Calculated properties

r2SCAN run on Ba3Sr15Ni2 in R3m, no. 160 finished: density = 2.91 g/cm³, cohesive energy = 2.09 eV/atom
r2SCAN run on NpIr3 in Pm-3m finished: volume = 17 Å³ per atom
r2SCAN+U+rVV10 run on KFeCl4 in P-1, no. 2 finished: largest atomic moment = 3.90 μB
r2SCAN+rVV10 run on TiAs in P6_3/mmc, no. 194 finished: density = 5.95 g/cm³, energy above competing phases = -148 meV/atom, cohesive energy = 5.07 eV/atom, states at Fermi level = 0.46 per eV per atom